Simulation summary

r2SCAN+rVV10 shifted to the HSE06 gap gives C₂₆H₂₇NO₄ [P1, No. 1] a refractive index for 589 nm light polarised at an angle of 48° to the b-axis of 1.72, a refractive index for 589 nm light polarised at an angle of 51° to the b-axis of 1.72 and a refractive index at 25° from [001] at a wavelength of 589 nm of 1.84.
r2SCAN+rVV10 shifted to the HSE06 gap predicts that HgTl₂Cl₄ [Pbam, No. 55] has a RI at 589 nm (along a) of 2.15, a refractive index at 589 nm for light polarized along b of 2.14 and a n (E ∥ c, λ = 589 nm) of 2.10.
DFT-r2SCAN gives ZrInCuS₃ [P2₁/m, No. 11] a per-atom electron population of the occupied S(3p) states of 4.7 and a mean energy of the filled sulfur 3p states measured from the valence band edge of -3.41 eV.
DFT-r2SCAN gives Li3SrVN3 [R-3] a volume per atom of 12.0 Å^3/atom.
r2SCAN+U gives Mn₂La₂O₇ [Fd3̄m, No. 227] a per-atom electron population of the occupied La(5d) states of 1.1, a mean energy of the filled lanthanum 5d states measured from the valence band edge of -2.59 eV, a per-atom electron population of the occupied La(4f) states of 0.2, a mean energy of the filled lanthanum 4f states measured from the valence band edge of -1.61 eV, a per-atom electron population of the occupied Mn(3d) states of 4.8 and a mean energy of the filled manganese 3d states measured from the valence band edge of -3.51 eV.
DFT-HSE06 gives GaInCu₂Se₄ [I4̄2m, No. 121] a calculated electronic band gap of 0.83 eV.
r2SCAN+rVV10 shifted to the HSE06 gap predicts that PaCaBr₆ [C2/m, No. 12] has a refractive index at 589 nm for light polarized along b of 1.80, a refractive index at 12° from [001] at a wavelength of 589 nm of 1.83 and a n(589 nm) at 30° from the a axis of 1.84.
DFT-r2SCAN predicts that Ca2Pt6GeAs [Pmmn] has a distance between the nearest platinum and arsenic atoms of 2.40 angstrom, a distance between the nearest platinum and germanium atoms of 2.44 angstrom and a distance between the nearest calcium and platinum atoms of 3.10 angstrom.
DFT-r2SCAN gives Ga₂V₃TaC₂ [P3m1, No. 156] a saturation magnetization of 0.031 T and a spin polarization at the Fermi level of -1 %.
DFT-r2SCAN predicts that Ga₂Mg [Pbam, No. 55] has a ρλ along the worst axis of 33.1 ×10⁻¹⁶ Ω m².
DFT-r2SCAN gives Mo₆Ta₅Ti [Immm, No. 71] a lightness in the CIE L*a*b* color space of 76, a CIE 1976 a* coordinate of 2, a b* of 0.00 and a CIELAB chroma of 2.
DFT-r2SCAN gives Sn₆Ru₄Sc [I4̄2m, No. 121] an absorptive part of the interband relative permittivity at 0.5 eV of 23, an absorptive part of the interband relative permittivity at 0.75 eV of 13, an absorptive part of the interband relative permittivity at 1 eV of 21, an absorptive part of the interband relative permittivity at 1.25 eV of 22, an absorptive part of the interband relative permittivity at 1.5 eV of 20 and an absorptive part of the interband relative permittivity at 2 eV of 15.